Q: What does r²SCAN+U+rVV10 give for Cs4CaMn3Cl12 [Im-3m]?
A: The V/N is 27.4 A^3/atom.

Task: estimate the r²SCAN result for hexagonal yttrium niobium sulfide YNb3S6 [#193].
Answer: avg. Bader vol. (Y) 15.0 Å3, avg. Bader vol. (Nb) 13.4 Å3 and avg. Bader vol. (S) 24.5 Å3

Q: What does r²SCAN give for orthorhombic Zr-Ta-W compound ZrTaW [#74]?
A: The elastic constant C11 is 294 GPa, the elastic constant C12 is 132 GPa, the elastic constant C13 is 164 GPa, the elastic constant C22 is 251 GPa, the elastic constant C23 is 152 GPa and the elastic constant C33 is 261 GPa.

Q: What does r²SCAN shifted to the HSE06 gap give for monoclinic sodium yttrium zirconium sulfide NaYZrS4 [#10]?
A: The computed optical absorption onset relative to E_g is 1.02 eV, the optical absorption edge at 10 μm⁻¹ (direct transitions only) is 3.19 eV, the 589 nm absorption coefficient due to k-conserving transitions is 0.20 per μm and the ideal solar cell efficiency η (thickness L = 0.5 μm, direct absorption) is 10.6 %.

Q: What does r²SCAN give for tetragonal La-Sc-Au compound LaScAu2 [#123]?
A: The bare plasma frequency ω_pl is 4.94 eV, the r.m.s. Fermi speed is 5.80 ×10⁵ m/s, the ρλ is 12.3 ×10⁻¹⁶ Ω m², the ω_p,min is 3.44 eV, the ħω_p (max) is 5.54 eV and the resistivity–mean free path product along the best axis is 9.94 ×10⁻¹⁶ Ω m².

Q: What does r²SCAN give for orthorhombic Ni-Pd-Ga compound NiPd5Ga2 [#55]?
A: The formation enthalpy is -0.43 eV/atom.

Q: What does r²SCAN give for tetragonal Yb-Ga compound YbGa5 [#139]?
A: The partial DOS of Yb 5d states at E_F per eV and Yb atom is 0.37, the partial DOS of Yb 4f states at E_F per eV and Yb atom is 0.34, the partial DOS of Ga 4s states at E_F per eV and Ga atom is 0.041 and the partial DOS of Ga 4p states at E_F per eV and Ga atom is 0.16.

Q: What does r²SCAN give for Ba2NbSbO6 [Pmmn]?
A: The electron band mass is 1.00 m_e.